First-principles data

## BaRh2GaGe (I4mm)
r²SCAN results
stiffness coefficient c11: 143 GPa
stiffness coefficient c12: 63.4 GPa
stiffness coefficient c13: 41.2 GPa
stiffness coefficient c33: 64.7 GPa
stiffness coefficient c44: 47.3 GPa
stiffness coefficient c66: 62.1 GPa